DFT results

transition-state theory on r2SCAN+rVV10 gives the reaction Hf(OtBu)4 → Hf(OtBu)3* + OtBu* (Hf(OtBu)4 = tetrakis(tert-butoxo)hafnium) at a full inhibitor layer of pyridine (bound by pyridine → C5H4N* + ½ H2; 4.7 per nm²) on bare W(110) (1.48 nm² cell, gas at 10 Pa) (remark: not checked against measurements; a structure isn't fully relaxed; from a constrained structure, not a true saddle; the inhibitors move aside, over an unknown barrier; with estimated vibrations) a log10 of the attempt frequency for reaction from the adsorbed state in s⁻¹ at 250 °C of 9.8 and a common logarithm of the forward reaction rate coefficient (per second, from the adsorbed state) at 250 °C of -38.8.
transition-state theory on r2SCAN+rVV10 gives the reaction [C4H12NSi]* + Ru(acac)2(CO)2 → [C4H12NSi]Ru(acac)2(CO)* + CO (Ru(acac)2(CO)2 = bis(acetylacetonato)dicarbonylruthenium) at a full inhibitor layer of bis(dimethylamino)dimethylsilane (bound by SiMe2(NMe2)2 + H* → SiC4H12N* + C2H7N; 2.1 per nm²), less one molecule per cell, on amorphous SiO2 surface with an OH density of 4.1 nm⁻² (1.45 nm² surface unit cell, gas-phase pressure of 10 Pa) (remark: not checked against measurements; one patch of a glass that a learned potential made; the reference layer relaxed to a lower form; the slab has a lower form; with estimated vibrations) a log10 of the attempt frequency for reaction from the adsorbed state in s⁻¹ at 250 °C of 11.7 and a common logarithm of the forward reaction rate coefficient (per second, from the adsorbed state) at 250 °C of -10.9.
transition-state theory on r2SCAN+rVV10 gives the reaction Hf(MeCp)2Me(OMe) → Hf(MeCp)2(OMe)* + Me* (Hf(MeCp)2Me(OMe) = methoxo(methyl)bis(methylcyclopentadienyl)hafnium) at a full inhibitor layer of 3-hexyne (bound by hexyne → C6H9* + ½ H2; 3.2 per nm²) on Ru(0001) (clean surface) (1.57 nm² surface unit cell, gas-phase pressure of 10 Pa) (remark: not checked against measurements; an unconfirmed saddle; with estimated vibrations) a log10 of the attempt frequency for reaction from the adsorbed state in s⁻¹ at 250 °C of 10.4 and a common logarithm of the forward reaction rate coefficient (per second, from the adsorbed state) at 250 °C of -11.8.
transition-state theory on r2SCAN+rVV10 predicts that the reaction [C4H9S]* + Si2Cl6 → Cl* + [C4H9S]Si(SiCl3)Cl2 at a full inhibitor layer of butanethiol (bound by BuSH → C4H9S* + ½ H2; 6.1 per nm²) on Cu(111) (clean surface) (1.48 nm² surface unit cell, gas-phase pressure of 10 Pa) (remark: not checked against measurements; a surface atom is drawn up, over an unknown barrier; an inhibitor lifts off the surface, over an unknown barrier; from a constrained structure, not a true saddle; with estimated vibrations) has a log10 of the attempt frequency for reaction from the adsorbed state in s⁻¹ at 400 °C of 13.0 and a common logarithm of the forward reaction rate coefficient (per second, from the adsorbed state) at 400 °C of -11.8.
transition-state theory on r2SCAN+rVV10 gives the reaction O-H* + MoCl5 → O-MoCl4* + HCl at a full inhibitor layer of aniline (bound by aniline + OH* → C6H6N* + H2O; 4.5 per nm²), less one molecule per cell, on amorphous Al2O3 surface with an OH density of 7.2 nm⁻² (1.11 nm² surface unit cell, gas-phase pressure of 10 Pa) (remark: not checked against measurements; a surface atom is drawn up, over an unknown barrier; an unconfirmed saddle; one patch of a glass that a learned potential made; the slab has a lower form; with estimated vibrations) a log10 of the attempt frequency for reaction from the adsorbed state in s⁻¹ at 400 °C of 10.3 and a common logarithm of the forward reaction rate coefficient (per second, from the adsorbed state) at 400 °C of -3.7.
transition-state theory on r2SCAN+rVV10 predicts that the reaction N-[C2H6ClSi]* + MoCl5 → N-MoCl4* + [C2H6ClSi]Cl at a full inhibitor layer of dichlorodimethylsilane (bound by SiMe2Cl2 + H* → SiC2H6Cl* + HCl; 2.6 per nm²) on a-Si3N4 with an areal density of 4.3 per nm² for NH2 and 4.3 per nm² for NH (1.16 nm² surface unit cell, gas-phase pressure of 10 Pa) (remark: not checked against measurements; from a constrained structure, not a true saddle; its edge-sharing tetrahedra may be unusually reactive; its electronic state is in doubt; one patch of a glass that a learned potential made; the slab has a lower form; with estimated vibrations) has a log10 of the attempt frequency for reaction from the adsorbed state in s⁻¹ at 400 °C of 10.7 and a common logarithm of the forward reaction rate coefficient (per second, from the adsorbed state) at 400 °C of -16.2.
transition-state theory on r2SCAN+rVV10 gives the reaction [I]* + Hf(NMe2)4 → NMe2* + [I]Hf(NMe2)3 (Hf(NMe2)4 = tetrakis(dimethylamido)hafnium) at a full inhibitor layer of iodoethane (bound by EtI → C2H5* + I*; 1.7 per nm²), less one molecule per cell, on amorphous HfO2 surface with an OH density of 6.7 nm⁻² (1.19 nm² surface unit cell, gas-phase pressure of 10 Pa) (remark: not checked against measurements; from a constrained structure, not a true saddle; one patch of a glass that a learned potential made; the constraint may raise the top; with estimated vibrations) a log10 of the attempt frequency for reaction from the adsorbed state in s⁻¹ at 250 °C of 13.1 and a common logarithm of the forward reaction rate coefficient (per second, from the adsorbed state) at 250 °C of 0.6.
transition-state theory on r2SCAN+rVV10 predicts that the reaction [C5H7O2]* + Ru(tmm)(CO)3 → [C5H7O2]Ru(tmm)(CO)2* + CO (Ru(tmm)(CO)3 = tricarbonyl(trimethylenemethane)ruthenium) at a full inhibitor layer of acetylacetone (enol) (bound by Hacac + OH* → C5H7O2* + H2O; 3.0 per nm²), less one molecule per cell, on hydroxylated monoclinic ZrO2(-111), with 4.5 bridging OH per nm² (1.33 nm² cell, gas at 10 Pa) (remark: not checked against measurements; from a constrained structure, not a true saddle; the reference layer relaxed to a lower form; with estimated vibrations) has a log10 of the attempt frequency for reaction from the adsorbed state in s⁻¹ at 250 °C of 13.2 and a common logarithm of the forward reaction rate coefficient (per second, from the adsorbed state) at 250 °C of -9.6.
transition-state theory on r2SCAN+rVV10 predicts that the reaction [C4H7O]* + Ru(tmm)(CO)3 → [C4H7O]Ru(tmm)(CO)2* + CO (Ru(tmm)(CO)3 = tricarbonyl(trimethylenemethane)ruthenium) at a full inhibitor layer of butanal (bound by butanal → C4H7O* + ½ H2; 5.9 per nm²), less one molecule per cell, on Mo(110) (clean surface) (1.54 nm² surface unit cell, gas-phase pressure of 10 Pa) (remark: not checked against measurements; from a constrained structure, not a true saddle; with estimated vibrations) has a log10 of the attempt frequency for reaction from the adsorbed state in s⁻¹ at 250 °C of 10.6 and a common logarithm of the forward reaction rate coefficient (per second, from the adsorbed state) at 250 °C of -16.3.
transition-state theory on r2SCAN+rVV10 predicts that the reaction [C4H12NSi]* + Hf(NMe2)4 → NMe2* + [C4H12NSi]Hf(NMe2)3* (Hf(NMe2)4 = tetrakis(dimethylamido)hafnium) at a full inhibitor layer of bis(dimethylamino)dimethylsilane (bound by SiMe2(NMe2)2 → SiC4H12N* + C2H6N*; 1.1 per nm²), less one molecule per cell, on clean TiN (100) facet (1.78 nm² surface unit cell, gas-phase pressure of 10 Pa) (remark: not checked against measurements; from a constrained structure, not a true saddle; its electronic state is in doubt; with estimated vibrations) has a log10 of the attempt frequency for reaction from the adsorbed state in s⁻¹ at 250 °C of 13.1 and a common logarithm of the forward reaction rate coefficient (per second, from the adsorbed state) at 250 °C of -36.4.
transition-state theory on r2SCAN+rVV10 predicts that the reaction Ru(PhEt)(Et-chd·H)* + H2 → RuH(PhEt)(Et-chd·H)* + H* (with that H on an atom that held the fragment) on a-TiO2 with 4.1 OH groups per nm² after chemisorption of Ru(PhEt)(Et-chd) at a surface O-H site to form O-Ru(PhEt)(Et-chd·H)* (1.46 nm² surface unit cell, gas-phase pressure of 10 Pa) (remark: not checked against measurements; a lower path may exist; one patch of a glass that a learned potential made; the precursor's own reaction is doubtful; with estimated vibrations) has a log10 of the attempt frequency for reaction from the adsorbed state in s⁻¹ at 250 °C of 11.6 and a common logarithm of the forward reaction rate coefficient (per second, from the adsorbed state) at 250 °C of -0.2.
transition-state theory on r2SCAN+rVV10 gives the reaction Ru(tmm)(CO)3 → Ru(tmm)(CO)2* + CO (Ru(tmm)(CO)3 = tricarbonyl(trimethylenemethane)ruthenium) at a full inhibitor layer of acetic acid (bound by AcOH + OH* → C2H3O2* + H2O; 5.7 per nm²) on wurtzite CoO(0001) with 5.7 bridging OH per nm² (a model of cobalt's native oxide) (1.40 nm² cell, gas at 10 Pa) (remark: not checked against measurements; from a constrained structure, not a true saddle; with estimated vibrations) a log10 of the attempt frequency for reaction from the adsorbed state in s⁻¹ at 250 °C of 13.0 and a common logarithm of the forward reaction rate coefficient (per second, from the adsorbed state) at 250 °C of -37.5.